DFT results

DFT-r2SCAN gives La2Hf2O5S2 (I4/mmm) a valence-band hole effective mass within the ab plane of 0.53 m₀.

r2SCAN+rVV10 gives Br3PRb (P-1, no. 2) a hole effective mass at 17 degrees from the crystallographic c direction of 1.6 m₀, a m_h* (8° from a) of 3.9 m₀ and an effective mass of holes at 2° to the ac-plane normal of 36 m₀.

DFT-r2SCAN gives Ca3Cl2O6Se2 (C2, no. 5) a hole effective mass along the c axis of 1.6 m₀ and a hole effective mass along [010] of 16 m₀.

DFT-r2SCAN predicts that hexagonal LiBH4 (P63mc) has a valence-band hole effective mass within the ab plane of 1.6 m₀ and a hole effective mass along the c axis of 28 m₀.

r2SCAN+U predicts that FeOF (Pmn21) has an effective mass of holes in the a direction of 1.4 m₀, a hole effective mass along the c axis of 5.5 m₀ and a hole effective mass along [010] of 7.0 m₀.

r2SCAN+U+rVV10 gives Al2Br2I6Mn (C2/m, no. 12) a m_h* at 16° from [10−1] of 0.88 m₀ and a hole effective mass along [010] of 2.1 m₀.

r2SCAN+U predicts that Fe3H6O14S2Tl (R-3m, no. 166) has a valence-band hole effective mass within the ab plane of 1.8 m₀ and a hole effective mass along the c axis of 1.2 m₀.

r2SCAN+rVV10 gives Rb3NaCe2S6 (C2/m) a hole effective mass along [010] of 2.7 m₀, an effective mass of holes in the a direction of 2.9 m₀ and an effective mass of holes along c* of 8.5 m₀.

DFT-r2SCAN predicts that Sr3CuTa2O9 (C2/m) has a hole effective mass along [010] of 1.0 m₀ and a m_h* at 19° from [10−1] of 1.2 m₀.

r2SCAN+rVV10 predicts that Br8K2PuSn (P2/m, no. 10) has a hole effective mass along [010] of 2.0 m₀, a m_h* at 5° from [101] of 4.2 m₀ and an effective mass of holes in the [10−1] direction of 19 m₀.

DFT-r2SCAN predicts that FeLi4O12Po3 (P2, no. 3) has a hole effective mass along [010] of 4.9 m₀, a m* of holes at 20° from the normal to (001) of 6.1 m₀ and a m_h* (20° from a) of 20 m₀.

r2SCAN+rVV10 gives ordered RbSr0.5Ca0.5As (P-4m2, no. 115) a valence-band hole effective mass within the ab plane of 2.3 m₀ and a hole effective mass along the c axis of 1.0 m₀.

r2SCAN+rVV10 predicts that Cl5SbTl2 (C2, no. 5) has a hole effective mass along [010] of 0.80 m₀, a hole effective mass along the c axis of 1.3 m₀ and a hole effective mass perpendicular to the bc plane of 27 m₀.

r2SCAN+U+rVV10 predicts that Br2IMnTl (P21/m, no. 11) has a hole effective mass at 2 degrees from the crystallographic c direction of 0.56 m₀, a hole effective mass along [010] of 2.4 m₀ and a hole mass 2° off the bc-plane normal of 13 m₀.

DFT-r2SCAN predicts that B2H2In2K2O18P4 (P-1, no. 2) has a m_h* (4° from a) of 4.8 m₀ and a m_h* at 9° from [01−1] of 10 m₀.

DFT-r2SCAN gives Cs3Nb5O14 (P31m) a valence-band hole effective mass within the ab plane of 5.3 m₀.

r2SCAN+rVV10 gives C18H20Br2N4O6 (P-1, no. 2) an effective mass of holes at 8° to the b-axis of 6.4 m₀ and a m_h* (6° from a) of 12 m₀.

r2SCAN+rVV10 predicts that C8H7IO2Ru (P-1, no. 2) has a m_h* at 16° from [011] of 13 m₀ and a m_h* at 23° from [1−11] of 25 m₀.

DFT-r2SCAN predicts that Na2H2S (I4/mmm) has a valence-band hole effective mass within the ab plane of 4.1 m₀ and a hole effective mass along the c axis of 1.1 m₀.

r2SCAN+U gives Ca5Co2Sc2O12 (C2) a hole effective mass along [010] of 4.6 m₀, a hole effective mass at 3 degrees from the crystallographic c direction of 6.5 m₀ and a hole mass 3° off the bc-plane normal of 23 m₀.

DFT-r2SCAN gives O8P2RbSb (P-3, no. 147) a valence-band hole effective mass within the ab plane of 5.2 m₀ and a hole effective mass along the c axis of 2.3 m₀.

DFT-r2SCAN predicts that Cu2GeHgS3Se (Cm, no. 8) has a hole mass 6° off the bc-plane normal of 0.55 m₀, a hole effective mass along [010] of 0.87 m₀ and a hole effective mass at 6 degrees from the crystallographic c direction of 1.5 m₀.

r2SCAN+rVV10 gives Cs3Ag3Ta2S8 (C2) a hole effective mass along [010] of 0.79 m₀, a hole mass 12° off the bc-plane normal of 21 m₀ and a hole effective mass at 12 degrees from the crystallographic c direction of 30 m₀.

r2SCAN+rVV10 gives Cs4CdSb2Cl12 (R-3m) a valence-band hole effective mass within the ab plane of 1.3 m₀ and a hole effective mass along the c axis of 1.6 m₀.

r2SCAN+rVV10 predicts that C15H11FO (P-1, no. 2) has an effective mass of holes at 15° to the ac-plane normal of 3.8 m₀ and a m_h* at 13° from [11−1] of 7.8 m₀.

DFT-r2SCAN gives BO3Y (P-1, no. 2) a m_h* at 6° from [1−1−1] of 1.3 m₀, a m_h* at 5° from [01−1] of 3.0 m₀ and a m_h* at 20° from [111] of 12 m₀.

r2SCAN+U predicts that CrO6TaZr (P42nm, no. 102) has a valence-band hole effective mass within the ab plane of 5.8 m₀ and a hole effective mass along the c axis of 12 m₀.

DFT-r2SCAN predicts that Ag2O8P2Zr (P-3, no. 147) has a valence-band hole effective mass within the ab plane of 8.5 m₀ and a hole effective mass along the c axis of 2.7 m₀.

r2SCAN+rVV10 gives Br6CsInK2 (R3, no. 146) a valence-band hole effective mass within the ab plane of 15 m₀ and a hole effective mass along the c axis of 11 m₀.

DFT-r2SCAN gives AuBr2Ca6N3 (P-3m1, no. 164) a valence-band hole effective mass within the ab plane of 4.7 m₀.

r2SCAN+rVV10 gives Cu2ZrBr6 (R-3) a valence-band hole effective mass within the ab plane of 1.6 m₀ and a hole effective mass along the c axis of 21 m₀.

r2SCAN+rVV10 gives C2H6N8O4 (P-1, no. 2) an effective mass of holes at 20° to the ac-plane normal of 7.0 m₀ and a m_h* (15° from a) of 40 m₀.